With rev-vdW-DF2, we obtain for the band of the bend of CH bonded to two C and Ru (mixed with the wag of CH2 bonded to two C; the 3rd highest in wavenumber of 7 such; one mode per cell) at the reacting site after the step Ru(chd)(CO)3 → Ru(chd)(CO)2* + CO (chd = 1,3-cyclohexadiene) on hydroxylated α-Al₂O₃(0001) surface with 15.3 bridging OH groups per nm² (simulation cell of 1.4 nm²) (remark: not checked against measurements; the product may have lower forms) an IR intensity per cell with the field normal to the surface of 0.7 km/mol.
Calculations on the band of the rock of CH3 bonded to S (2 modes per cell) at the reacting site after the step OH* + MeSO3H → O3SMe* + H2O on hydroxylated monoclinic HfO₂(-111) with terminal and bridging OH densities of 2.3 and 2.3 nm⁻² respectively (simulation cell of 1.3 nm²) with DFT-PBEsol (remark: not checked against measurements; the product may have lower forms; rough, from few k-points) yield an absolute IR intensity A per cell (E ∥ surface, both directions summed) of 3.2 km/mol.